elementary step CHCCCH* + * → CHCCC* + H* on Mo(321)
functional: harmonic transition-state theory on RPBE//rev-vdW-DF2
log10 k$_{fwd}$ (s⁻¹) at 200 °C: 5.2
log10 k$_{fwd}$ (s⁻¹) at 300 °C: 6.6
log10 k$_{fwd}$ (s⁻¹) at 400 °C: 7.6
log10 k$_b$ (s⁻¹ per site, unit coverages) at 300 °C: 4.1
log10 of the reactive sticking coefficient at 300 °C: 0.0

*Ni(CO)$_4$ → *Ni(CO)$_3$ + *CO on NiSi(111) (Ni/Si-terminated, Si precoverage 2.6 nm⁻²), slab cell with a surface area of 1.16 nm²
functional: harmonic transition-state theory on optB88-vdW//rev-vdW-DF2
remark: the same calculation in rev-vdW-DF2 missed its lab check on clean surfaces' barriers; only an estimate, as no saddle converged; may be too fast, as any rise to the separated fragments isn't counted
log10 k$_{fwd}$ (s⁻¹) at 200 °C: 3.9
log10 k$_{fwd}$ (s⁻¹) at 300 °C: 5.2
log10 k$_{fwd}$ (s⁻¹) at 400 °C: 6.2
log10 of the reactive sticking coefficient at 300 °C: -6.6